We ran PBEsol on r2SCAN geometries on one impact of a neutral 5 eV O atom on rearranged form of amorphous Si3N4 with NH2 and NH (incident along the normal, aimed at a point 0.1 Å from the highest Si atom, on a line that passes 0.60 Å from H 0.7 Å above the top and 0.66 Å from N at the top, slab at 0 K) (remark: not checked against measurements; a longer run might end differently; one trajectory, not a mean; a learned potential made the glass) and found that its lasting energy change (of the relaxed slab holding the O and whatever left it, at rest, over the untouched slab and the free projectile) is -2.35 eV.
When solid Ti(C15H21N3Si)(NMe2)2 (C15H21N3Si has SMILES Cc1c(C)c(C)[c-]([Si](C)(C)[N-]c2ncccn2)c1C) (molecular crystal, space group P21/c, 8 formula units per primitive cell) is calculated with rev-vdW-DF2, the density is 1.292 g/cm³ and the lattice constant along the unique axis is 12.814 Å.
We ran RPBE on rescaled r2SCAN geometries on a free-standing 0.98 nm diameter [100] nanowire of PtSi [Pnma] (28 atoms per repeat, as Pt14Si14) (remark: partly reconstructed from the ideal cut) and found that its density of states at the Fermi level is 0.265 states/(eV atom).
When Ti–N bond cleavage in TiF$_{3}$-NH$_{2}$ (a cluster model of the oxidized titanium nitride surface) by F⁻ in aqueous solution (3 further explicit waters, etchant at 1 mol/L, a path on which the metal first binds the new group) is calculated with B3LYP-D4/C-PCM (remark: this method missed its lab check; the metal has fewer neighbors than in many solids, so may react far more easily than its film; the metal may hold too few waters; ωB97M-V's barriers on metals are below measured ones), the Gibbs energy rise at 25 °C (between the two points that set ωB97M-V's barrier) is 41.0 kJ/mol.
We ran LDA on vacancy-compensated Ba-doped Hf$_{0.5}$Zr$_{0.5}$O$_{2}$ (monoclinic, P21/c) with 3.12% Ba on cation sites and 1.56% vacancies on O sites (clamped to the polar phase's (111) plane at 0% biaxial strain, in its own lowest orientation, one quasi-random Zr16Hf15BaO63 cell) (remark: not checked against measurements; the monoclinic phase is strongly distorted) and found that its energy relative to the polar Pca21 film is 77.7 meV per formula unit.
We ran PBEsol on rescaled r2SCAN geometries on nitrogen hopping between interstitial positions in HfB$_{2}$ (hafnium diboride) [P6/mmm] (remark: not checked against measurements; a lower path may have been missed) and found that its migration barrier for diffusion in three dimensions (without zero-point energy) is 1.33 eV and its migration barrier for diffusion in three dimensions (with zero-point energy from r2SCAN) is 1.31 eV.
When Ru substituting for one Si atom at a depth of 5.1 Å in Si/Ti-terminated Ti$_{5}$Si$_{3}$(0001) is calculated with rev-vdW-DF2 (remark: run without spin, though it may be magnetic), the height of Ru above the clean surface's top atoms is -5.12 Å, the displacement of Ru from the lattice site is 0.15 Å, the distance from Ru to the nearest Ti is 2.58 Å, the distance from Ru to the nearest Si is 2.81 Å, the Bader charge of Ru is -1.75 e and the largest displacement of a host atom is 0.12 Å.
We ran RPBE//r2SCAN+rVV10 on the reaction Zr* + 4 F* + Si(CH3)3(OCH3)(g) → Zr vacancy + ZrF3(OCH3)(g) + SiF(CH3)3(g) at a top Zr atom (originally bonded to 6 F) on a-ZrF$_{4}$ (1.39 nm² cell) (remark: r2SCAN+rVV10 missed its lab check on which materials etch; one site of one small amorphous model) and found that its overall reaction energy per atom removed is 1.14 eV.
When cadmium replacing gallium in β-gallium oxide (octahedral Ga site, charge -1, no free-carrier scattering, averaged over directions) is calculated with r2SCAN + T-matrix and Boltzmann transport (remark: this method missed its lab check on dopants that give free carriers; the defect's scattering is probably a little low), the threshold defect concentration (lowering the lattice thermal conductivity at 300 K by 10%) is 4.1e+19 cm⁻³ and the threshold defect concentration (lowering the lattice thermal conductivity at 300 K by 50%) is 8.7e+20 cm⁻³.
We ran r2SCAN+rVV10 on the etch step (*Si)2SiF2 + Br2(g) → (*Si)SiBrF2 + *SiBr (Br2 breaking the Si-Si back bond; once the site has reacted with 1 F2) on fluorine-terminated silicon (111) with one Si-F bond per top-layer atom (1.15 nm² cell) (remark: an adsorbed atom starts beneath the surface; other bonds change too) and found that its zero-point correction to the reaction energy (from the separated reactants to the product) is 0.02 eV.
When the zirconium-nitrogen pair (Zr$_{Al}$–N$_{i}$) in wurtzite aluminum nitride [P6$_{3}$mc] (in its lowest form at each charge) is calculated with r2SCAN (remark: not checked against measurements), the lowest principal value of the elastic dipole (positive if it expands the crystal) (charge -2, Fermi level at the valence band top) is 4.1 eV, the middle principal value of the elastic dipole (positive if it expands the crystal) (charge -2, Fermi level at the valence band top) is 30.9 eV and the highest principal value of the elastic dipole (positive if it expands the crystal) (charge -2, Fermi level at the valence band top) is 39.0 eV.
When palladium replacing magnesium in periclase (magnesium oxide) (net spin 0 μB at charge +2 and 1 μB at charge +1) is calculated with DD-r2SCAN, the mass-weighted displacement ΔQ between the charge states (+2/+1) is 1.50 amu^½ Å and the largest displacement of an atom between the charge states (+2/+1) is 0.21 Å.
When Te on O's site in monoclinic HfO2 [P21/c] (charge +1, spin 1/2, on the O site with 3 Hf at a mean 2.08 Å, about C1 symmetry, nucleus: O with 3 Hf at 2.09 to 2.34 Å, 2.43 Å from the atom with the most spin) is calculated with HSE06 (remark: this charge is never the stable one), the principal ¹⁷O hyperfine value (smallest in size) is -28.2 MHz, the principal ¹⁷O hyperfine value (middle in size) is -28.6 MHz, the principal ¹⁷O hyperfine value (largest in size) is -96.1 MHz and the core-polarization part of the isotropic ¹⁷O hyperfine coupling is 19.1 MHz.
When the transition state for diffusion of O into the Mo/Si-terminated tetragonal MoSi2(110) surface (the most weakly bound atom of an adsorbed layer of 5.6 O atoms/nm² (3 per cell), with the others left on the surface, between its most stable site up to 2.15 Å deep and that 2.15 to 4.3 Å deep) is calculated with rev-vdW-DF2, the vibrational frequency of O in the fixed host (lower of two modes across the path) is 364 cm⁻¹ and the vibrational frequency of O in the fixed host (higher of two modes across the path) is 582 cm⁻¹.
When the aqueous cleavage of the Si-O bond of SiH-O at a corner of the cage Si4O6, whose other corners bear H (a cluster model of hydrogen silsesquioxane) by F⁻ (3 further explicit waters, etchant at 1 mol/L, associative path) is calculated with ωB97M-V/SMD//B3LYP-D4 (remark: this method missed its lab check; rough, as its top isn't a saddle), the gas-phase electronic part of the Gibbs energy barrier at 25 °C is -34.8 kJ/mol, the continuum solvation part of the Gibbs energy barrier at 25 °C is 10.5 kJ/mol, the zero-point part of the Gibbs energy barrier at 25 °C is 7.3 kJ/mol and the thermal enthalpy part of the Gibbs energy barrier at 25 °C is -0.3 kJ/mol.
We ran LC-ωPBE-D3(BJ)/SMD//B3LYP-D4 on the cleavage of the Ge–Ge bond in GeH$_{2}$(GeH$_{3}$)-GeH$_{3}$ (Ge cluster model) by F⁻ in aqueous solution (4 further explicit waters, etchant at 1 mol/L, direct path with no adduct) (remark: this method missed its lab check) and found that its Gibbs energy of the reactant complex relative to the separated reactants (25 °C) is 18.8 kJ/mol, its Gibbs energy of the first intermediate relative to the separated reactants (with the bond broken and a new group on the center, 25 °C) is 154.2 kJ/mol, its Gibbs energy of the second intermediate relative to the separated reactants (with the bond broken and a new group on the center, 25 °C) is 154.5 kJ/mol, its Gibbs energy of the third transition state relative to the separated reactants (H transfer, 25 °C) is 166.6 kJ/mol and its Gibbs energy of the product complex relative to the separated reactants (25 °C) is 58.4 kJ/mol.